{"compound": "monoclinic NiAgCuAl₄", "space_group": "#6", "method": "mBEEF", "remark": "doubtful: it includes the strain energy of another functional's geometry", "formation energy from the elements [eV atom⁻¹]": -0.19}
{"compound": "Nb11W5", "space_group": "Pm-3m", "system": "neutral C interstitial, 32-atom cell, W-rich", "method": "r2SCAN-L", "remark": "doubtful: it includes the strain energy of another functional's geometry", "ΔEf [eV]": -0.36}